Simulation summary

| crystal | system | theory | remark | aluminum–oxygen bond length [Å] | shortest Al-C bond distance [Å] | largest bond length d(Al–C) [Å] | length of the Al-N bond to the substrate [Å] | vertical position with respect to the top non-H surface atom prior to adsorption [Å] |
|---|---|---|---|---|---|---|---|---|
| (111)-oriented TiN with one NH on every N site of the next growth layer | Al atom (bonded to O and 2 C, and to N of the surface) of intact adsorbed AlMe2(OiPr), coverage 1.08 × 10¹⁴ cm⁻² | r2SCAN+rVV10 | an idealized termination | 1.77 | 1.99 | 2.00 | 1.98 | 2.1 |